{"compound": "cubic TiIr7", "space_group": "Fm-3m", "system": "+2% biaxial strain in the (001) plane, other dimensions held", "method": "OFR2", "density of states within about 0.2 eV of the Fermi energy [states/eV per atom]": 0.660, "elastic strain energy [meV atom⁻¹]": 26.63, "⟨σ∥⟩ (tension positive) [GPa]": 14.63}
{"compound": "monoclinic Pd2AuIn4", "space_group": "C2/m", "method": "HISS", "remark": "doubtful: the k-mesh, or the interpolation on it, may be too coarse", "minimum optical phonon frequency ω_min at the Γ point (imaginary modes negative) [1/cm]": 62.19}
{"compound": "orthorhombic ScYN2", "space_group": "Pmmm", "method": "DFT-r2SCAN", "hole effective mass (harmonic mean over directions) [m0]": 0.367, "Hill shear modulus [GPa]": 140.8, "isotropic Young's modulus in the Voigt–Reuss–Hill (VRH) scheme [GPa]": 337.7, "ν_VRH": 0.200, "polycrystalline longitudinal sound velocity [km s⁻¹]": 8.547}
{"compound": "Ge3Si7", "space_group": "Imm2", "method": "DFT-PBEsol", "minimum optical phonon frequency ω_min at the Γ point (imaginary modes negative) [1/cm]": 76.37}